Calculated properties

Within optB86b-vdW on r2SCAN geometries, a niobium-for-molybdenum substitution (Nb$_\text{Mo}$) in molybdenum hemicarbide (Mo$_{2}$C) [#60] (rich limits from the elemental reference phases or the onset of spontaneous vacancy formation, neglecting secondary compound phases) (remark: not checked against measurements) is found to have a dissolution energy of Nb from bulk Nb (Mo-rich) of -0.69 eV and a dissolution energy of Nb from bulk Nb (C-rich) of -0.97 eV.